Simulation summary

Within PBE0-D3(BJ), the gas-phase reaction PCl → P + Cl is found to have a bond dissociation enthalpy (BDE) at 298 K of 339.4 kJ/mol and a ΔS_rxn at 298 K and 1 bar of 92 J/(mol K).
Within DD-r²SCAN, a vacancy–scandium defect pair (V_N–Sc_Ga) in wurtzite GaN [#186] (total spin moment of 0 μB in the +1 charge state and 1 μB in the 0 charge state) (remark: such values missed their lab check) is found to have a vertical optical emission energy, conduction band to defect, charge +1 before capture of 0.18 eV, a vertical defect-to-conduction-band transition energy, initial charge 0 of 1.51 eV, a photon energy of vertical emission on hole capture at charge 0, if radiative of 2.18 eV and a vertical optical ionization energy, hole to the valence band, initial charge state +1 of 3.51 eV.